monoclinic hafnium oxide (P2_1/c), defect pair of a substitutional silicon impurity at the hafnium site and a substitutional yttrium impurity at the hafnium site, charge 0, spin 1/2, about C1 symmetry, nucleus: Hf with 7 O at 2.05 to 2.23 Å, 2.16 Å from the atom with the most spin / DD-PBE0 on HSE06 geometries (remark: a lower, rearranged state exists; the isotropic part lacks core polarization) / isotropic hyperfine coupling constant of ¹⁷⁷Hf: -9.24 MHz / dipolar ¹⁷⁷Hf hyperfine coupling constant T (A∥ = a_iso + 2T): -0.46 MHz